Calculated properties

MoN3Ti2 (space group Immm); MACE-MPA-0 (machine-learned potential); volume: 10 Å³ per atom